Calculations on glassy Si0.65Ge0.35O2 with r2SCAN+rVV10 (remark: a learned potential made the glass) yield a constant-volume specific heat (harmonic approximation, 100 K) of 0.240 kJ/(kg K), a constant-volume specific heat (harmonic approximation, 150 K) of 0.363 kJ/(kg K), a constant-volume specific heat (harmonic approximation, 200 K) of 0.465 kJ/(kg K), a constant-volume specific heat (harmonic approximation, 250 K) of 0.549 kJ/(kg K), a constant-volume specific heat (harmonic approximation, 300 K) of 0.619 kJ/(kg K) and a constant-volume specific heat (harmonic approximation, 400 K) of 0.725 kJ/(kg K). With r2SCAN+rVV10, we obtain for glassy Al0.63Mg0.21Zr0.16O1.475 (remark: a learned potential made the glass) a constant-volume specific heat (harmonic approximation, 500 K) of 0.875 kJ/(kg K) and a constant-volume specific heat (harmonic approximation, 600 K) of 0.916 kJ/(kg K). Calculations on amorphous Fe70Si20P5Zr5 with r2SCAN (remark: a learned potential made the glass) yield a constant-volume specific heat (harmonic approximation, 100 K) of 0.240 kJ/(kg K), a constant-volume specific heat (harmonic approximation, 150 K) of 0.336 kJ/(kg K), a constant-volume specific heat (harmonic approximation, 200 K) of 0.390 kJ/(kg K), a constant-volume specific heat (harmonic approximation, 250 K) of 0.420 kJ/(kg K), a constant-volume specific heat (harmonic approximation, 300 K) of 0.439 kJ/(kg K) and a constant-volume specific heat (harmonic approximation, 400 K) of 0.460 kJ/(kg K). With r2SCAN+rVV10, we obtain for amorphous Ti57Zr23Pb20 oxide (remark: a learned potential made the glass) a constant-volume specific heat (harmonic approximation, 100 K) of 0.185 kJ/(kg K), a constant-volume specific heat (harmonic approximation, 150 K) of 0.279 kJ/(kg K), a constant-volume specific heat (harmonic approximation, 200 K) of 0.353 kJ/(kg K), a constant-volume specific heat (harmonic approximation, 250 K) of 0.407 kJ/(kg K), a constant-volume specific heat (harmonic approximation, 300 K) of 0.447 kJ/(kg K) and a constant-volume specific heat (harmonic approximation, 400 K) of 0.498 kJ/(kg K). With r2SCAN+rVV10, we obtain for amorphous Hf46Al30Si24 oxide (remark: a learned potential made the glass) a constant-volume specific heat (harmonic approximation, 100 K) of 0.142 kJ/(kg K), a constant-volume specific heat (harmonic approximation, 150 K) of 0.222 kJ/(kg K), a constant-volume specific heat (harmonic approximation, 200 K) of 0.288 kJ/(kg K), a constant-volume specific heat (harmonic approximation, 250 K) of 0.341 kJ/(kg K), a constant-volume specific heat (harmonic approximation, 300 K) of 0.383 kJ/(kg K) and a constant-volume specific heat (harmonic approximation, 400 K) of 0.440 kJ/(kg K). With r2SCAN, we obtain for melt-quenched amorphous B26Co64Si10 (remark: a learned potential made the glass) a constant-volume specific heat (harmonic approximation, 500 K) of 0.533 kJ/(kg K) and a constant-volume specific heat (harmonic approximation, 600 K) of 0.545 kJ/(kg K). Calculations on glassy Al0.78Hf0.22O1.61 with r2SCAN+rVV10 (remark: a learned potential made the glass) yield a constant-volume specific heat (harmonic approximation, 100 K) of 0.161 kJ/(kg K), a constant-volume specific heat (harmonic approximation, 150 K) of 0.271 kJ/(kg K), a constant-volume specific heat (harmonic approximation, 200 K) of 0.367 kJ/(kg K), a constant-volume specific heat (harmonic approximation, 250 K) of 0.445 kJ/(kg K), a constant-volume specific heat (harmonic approximation, 300 K) of 0.506 kJ/(kg K) and a constant-volume specific heat (harmonic approximation, 400 K) of 0.589 kJ/(kg K). With r2SCAN+rVV10, we obtain for glassy B0.55Al0.24Ge0.12Si0.09O1.605 (remark: a learned potential made the glass; the cells have voids) a constant-volume specific heat (harmonic approximation, 500 K) of 1.00 kJ/(kg K) and a constant-volume specific heat (harmonic approximation, 600 K) of 1.07 kJ/(kg K). With r2SCAN+rVV10, we obtain for glassy Hf0.83Pb0.12Si0.05O1.88 (remark: a learned potential made the glass) a constant-volume specific heat (harmonic approximation, 100 K) of 0.120 kJ/(kg K), a constant-volume specific heat (harmonic approximation, 150 K) of 0.173 kJ/(kg K), a constant-volume specific heat (harmonic approximation, 200 K) of 0.214 kJ/(kg K), a constant-volume specific heat (harmonic approximation, 250 K) of 0.245 kJ/(kg K), a constant-volume specific heat (harmonic approximation, 300 K) of 0.268 kJ/(kg K) and a constant-volume specific heat (harmonic approximation, 400 K) of 0.298 kJ/(kg K). Calculations on melt-quenched amorphous Ir28Ni56P16 with r2SCAN (remark: a learned potential made the glass) yield a constant-volume specific heat (harmonic approximation, 100 K) of 0.156 kJ/(kg K), a constant-volume specific heat (harmonic approximation, 150 K) of 0.202 kJ/(kg K), a constant-volume specific heat (harmonic approximation, 200 K) of 0.227 kJ/(kg K), a constant-volume specific heat (harmonic approximation, 250 K) of 0.241 kJ/(kg K), a constant-volume specific heat (harmonic approximation, 300 K) of 0.250 kJ/(kg K) and a constant-volume specific heat (harmonic approximation, 400 K) of 0.259 kJ/(kg K). With r2SCAN+rVV10, we obtain for amorphous Ge39P12Se27S22 (remark: a learned potential made the glass) a constant-volume specific heat (harmonic approximation, 100 K) of 0.246 kJ/(kg K), a constant-volume specific heat (harmonic approximation, 150 K) of 0.310 kJ/(kg K), a constant-volume specific heat (harmonic approximation, 200 K) of 0.346 kJ/(kg K), a constant-volume specific heat (harmonic approximation, 250 K) of 0.366 kJ/(kg K), a constant-volume specific heat (harmonic approximation, 300 K) of 0.379 kJ/(kg K) and a constant-volume specific heat (harmonic approximation, 400 K) of 0.393 kJ/(kg K). With r2SCAN+rVV10, we obtain for glassy Ge34Se42Te24 (remark: a learned potential made the glass) a constant-volume specific heat (harmonic approximation, 100 K) of 0.200 kJ/(kg K), a constant-volume specific heat (harmonic approximation, 150 K) of 0.236 kJ/(kg K), a constant-volume specific heat (harmonic approximation, 200 K) of 0.254 kJ/(kg K), a constant-volume specific heat (harmonic approximation, 250 K) of 0.263 kJ/(kg K), a constant-volume specific heat (harmonic approximation, 300 K) of 0.268 kJ/(kg K) and a constant-volume specific heat (harmonic approximation, 400 K) of 0.274 kJ/(kg K). With r2SCAN+rVV10, we obtain for amorphous Hf53Zr47 oxynitride with 13% N (remark: a learned potential made the glass) a constant-volume specific heat (harmonic approximation, 500 K) of 0.384 kJ/(kg K) and a constant-volume specific heat (harmonic approximation, 600 K) of 0.397 kJ/(kg K). With r2SCAN+rVV10, we obtain for amorphous Zn66Si22Ga12 oxide (remark: a learned potential made the glass) a constant-volume specific heat (harmonic approximation, 500 K) of 0.635 kJ/(kg K) and a constant-volume specific heat (harmonic approximation, 600 K) of 0.659 kJ/(kg K). Calculations on melt-quenched amorphous Ni49Ta51 with r2SCAN (remark: a learned potential made the glass) yield a constant-volume specific heat (harmonic approximation, 100 K) of 0.136 kJ/(kg K), a constant-volume specific heat (harmonic approximation, 150 K) of 0.168 kJ/(kg K), a constant-volume specific heat (harmonic approximation, 200 K) of 0.183 kJ/(kg K), a constant-volume specific heat (harmonic approximation, 250 K) of 0.191 kJ/(kg K), a constant-volume specific heat (harmonic approximation, 300 K) of 0.195 kJ/(kg K) and a constant-volume specific heat (harmonic approximation, 400 K) of 0.200 kJ/(kg K). With r2SCAN+rVV10, we obtain for glassy Si0.45H0.4N0.15 (density 2.065 g/cm³) (remark: a learned potential made the glass) a constant-volume specific heat (harmonic approximation, 100 K) of 0.291 kJ/(kg K), a constant-volume specific heat (harmonic approximation, 150 K) of 0.468 kJ/(kg K), a constant-volume specific heat (harmonic approximation, 200 K) of 0.629 kJ/(kg K), a constant-volume specific heat (harmonic approximation, 250 K) of 0.768 kJ/(kg K), a constant-volume specific heat (harmonic approximation, 300 K) of 0.884 kJ/(kg K) and a constant-volume specific heat (harmonic approximation, 400 K) of 1.06 kJ/(kg K). With r2SCAN+rVV10, we obtain for amorphous Hf65Zr35 oxide (remark: a learned potential made the glass) a constant-volume specific heat (harmonic approximation, 500 K) of 0.372 kJ/(kg K) and a constant-volume specific heat (harmonic approximation, 600 K) of 0.384 kJ/(kg K). Calculations on glassy C0.61B0.25H0.14 (density 2.478 g/cm³) with r2SCAN+rVV10 (remark: a learned potential made the glass) yield a constant-volume specific heat (harmonic approximation, 500 K) of 1.49 kJ/(kg K) and a constant-volume specific heat (harmonic approximation, 600 K) of 1.68 kJ/(kg K). Calculations on glassy Ge9Sb16Se75 with r2SCAN+rVV10 (remark: a learned potential made the glass) yield a constant-volume specific heat (harmonic approximation, 500 K) of 0.288 kJ/(kg K) and a constant-volume specific heat (harmonic approximation, 600 K) of 0.289 kJ/(kg K). Calculations on amorphous C87Si13 at 2.571 g/cm³ with r2SCAN+rVV10 (remark: a learned potential made the glass) yield a constant-volume specific heat (harmonic approximation, 500 K) of 1.16 kJ/(kg K) and a constant-volume specific heat (harmonic approximation, 600 K) of 1.29 kJ/(kg K). Calculations on glassy Hf0.49Zr0.29Al0.22O1.89 with r2SCAN+rVV10 (remark: a learned potential made the glass) yield a constant-volume specific heat (harmonic approximation, 100 K) of 0.135 kJ/(kg K), a constant-volume specific heat (harmonic approximation, 150 K) of 0.211 kJ/(kg K), a constant-volume specific heat (harmonic approximation, 200 K) of 0.272 kJ/(kg K), a constant-volume specific heat (harmonic approximation, 250 K) of 0.318 kJ/(kg K), a constant-volume specific heat (harmonic approximation, 300 K) of 0.353 kJ/(kg K) and a constant-volume specific heat (harmonic approximation, 400 K) of 0.398 kJ/(kg K). With r2SCAN+rVV10, we obtain for amorphous Zn64Sn31In5 oxide (remark: a learned potential made the glass) a constant-volume specific heat (harmonic approximation, 500 K) of 0.501 kJ/(kg K) and a constant-volume specific heat (harmonic approximation, 600 K) of 0.515 kJ/(kg K). Calculations on glassy Se64Si31Te5 with r2SCAN+rVV10 (remark: a learned potential made the glass) yield a constant-volume specific heat (harmonic approximation, 100 K) of 0.218 kJ/(kg K), a constant-volume specific heat (harmonic approximation, 150 K) of 0.270 kJ/(kg K), a constant-volume specific heat (harmonic approximation, 200 K) of 0.303 kJ/(kg K), a constant-volume specific heat (harmonic approximation, 250 K) of 0.325 kJ/(kg K), a constant-volume specific heat (harmonic approximation, 300 K) of 0.339 kJ/(kg K) and a constant-volume specific heat (harmonic approximation, 400 K) of 0.355 kJ/(kg K). With r2SCAN+rVV10, we obtain for glassy As44Ga20Se36 (remark: a learned potential made the glass) a constant-volume specific heat (harmonic approximation, 500 K) of 0.324 kJ/(kg K) and a constant-volume specific heat (harmonic approximation, 600 K) of 0.326 kJ/(kg K). With r2SCAN, we obtain for amorphous Ta70C30 (remark: a learned potential made the glass) a constant-volume specific heat (harmonic approximation, 500 K) of 0.177 kJ/(kg K) and a constant-volume specific heat (harmonic approximation, 600 K) of 0.181 kJ/(kg K). Calculations on melt-quenched amorphous Co81Hf10Ta9 with r2SCAN (remark: a learned potential made the glass; some cells are partly ordered) yield a constant-volume specific heat (harmonic approximation, 500 K) of 0.297 kJ/(kg K) and a constant-volume specific heat (harmonic approximation, 600 K) of 0.299 kJ/(kg K). With r2SCAN+rVV10, we obtain for glassy Si0.66Mg0.34O1.66 (remark: a learned potential made the glass) a constant-volume specific heat (harmonic approximation, 500 K) of 1.00 kJ/(kg K) and a constant-volume specific heat (harmonic approximation, 600 K) of 1.06 kJ/(kg K). Calculations on amorphous As7Se93 with r2SCAN+rVV10 (remark: a learned potential made the glass) yield a constant-volume specific heat (harmonic approximation, 100 K) of 0.230 kJ/(kg K), a constant-volume specific heat (harmonic approximation, 150 K) of 0.268 kJ/(kg K), a constant-volume specific heat (harmonic approximation, 200 K) of 0.287 kJ/(kg K), a constant-volume specific heat (harmonic approximation, 250 K) of 0.297 kJ/(kg K), a constant-volume specific heat (harmonic approximation, 300 K) of 0.303 kJ/(kg K) and a constant-volume specific heat (harmonic approximation, 400 K) of 0.309 kJ/(kg K). With r2SCAN+rVV10, we obtain for amorphous Ge5Te88Se7 (remark: a learned potential made the glass) a constant-volume specific heat (harmonic approximation, 100 K) of 0.173 kJ/(kg K), a constant-volume specific heat (harmonic approximation, 150 K) of 0.189 kJ/(kg K), a constant-volume specific heat (harmonic approximation, 200 K) of 0.195 kJ/(kg K), a constant-volume specific heat (harmonic approximation, 250 K) of 0.199 kJ/(kg K), a constant-volume specific heat (harmonic approximation, 300 K) of 0.201 kJ/(kg K) and a constant-volume specific heat (harmonic approximation, 400 K) of 0.203 kJ/(kg K). With r2SCAN+rVV10, we obtain for amorphous B35Si33Al32 oxynitride with 38% N (remark: a learned potential made the glass) a constant-volume specific heat (harmonic approximation, 100 K) of 0.232 kJ/(kg K), a constant-volume specific heat (harmonic approximation, 150 K) of 0.396 kJ/(kg K), a constant-volume specific heat (harmonic approximation, 200 K) of 0.544 kJ/(kg K), a constant-volume specific heat (harmonic approximation, 250 K) of 0.672 kJ/(kg K), a constant-volume specific heat (harmonic approximation, 300 K) of 0.781 kJ/(kg K) and a constant-volume specific heat (harmonic approximation, 400 K) of 0.947 kJ/(kg K). Calculations on glassy Zn0.61Sn0.39O1.39 with r2SCAN+rVV10 (remark: a learned potential made the glass) yield a constant-volume specific heat (harmonic approximation, 100 K) of 0.195 kJ/(kg K), a constant-volume specific heat (harmonic approximation, 150 K) of 0.281 kJ/(kg K), a constant-volume specific heat (harmonic approximation, 200 K) of 0.347 kJ/(kg K), a constant-volume specific heat (harmonic approximation, 250 K) of 0.395 kJ/(kg K), a constant-volume specific heat (harmonic approximation, 300 K) of 0.430 kJ/(kg K) and a constant-volume specific heat (harmonic approximation, 400 K) of 0.474 kJ/(kg K). Calculations on glassy P9Se91 with r2SCAN+rVV10 (remark: a learned potential made the glass) yield a constant-volume specific heat (harmonic approximation, 100 K) of 0.234 kJ/(kg K), a constant-volume specific heat (harmonic approximation, 150 K) of 0.275 kJ/(kg K), a constant-volume specific heat (harmonic approximation, 200 K) of 0.296 kJ/(kg K), a constant-volume specific heat (harmonic approximation, 250 K) of 0.308 kJ/(kg K), a constant-volume specific heat (harmonic approximation, 300 K) of 0.315 kJ/(kg K) and a constant-volume specific heat (harmonic approximation, 400 K) of 0.323 kJ/(kg K).